DFT results

Rh (Fm-3m), (13 11 -1) surface, unreconstructed, vicinal to (110) by r²SCAN+rVV10 on rescaled PBEsol geometries (remark: not checked against measurements; run without spin, though a magnetic state lies lower) → surface energy 3.07 J/m2
free-standing ZrO2 slab (parent phase: polar orthorhombic Pca21, orientation: (010), cation layers: 4), polar c axis, bare surfaces by PBEsol on r²SCAN+rVV10 geometries (remark: not checked against measurements; it may have no barrier to the lower form; only metastable) → surface energy (mean of both faces) 1.69 J/m2, energy relative to the bulk monoclinic (P21/c) phase 759.7 meV per cation, magnitude of the difference between its faces' vacuum levels 0.00 eV